Simulation summary

1. 2D NbOI₂ (monolayer, NbOI₂ prototype), at +2% biaxial strain, in a form with the cell's two metals shifted opposite ways, on the polar form's lattice: DFT (LDA) (remark: not checked against measurements) ΔE relative to the polar phase 2.50 meV per 8-atom cell
2. an NbOI2-type monolayer of NbOBr2, at +4% strain along the halogen-bridged axis with the other axis held, in a form with no polar shift, on the polar form's lattice: HSE06 on r2SCAN+rVV10 geometries (remark: not checked against measurements) ΔE relative to the polar phase 60.42 meV per 8-atom cell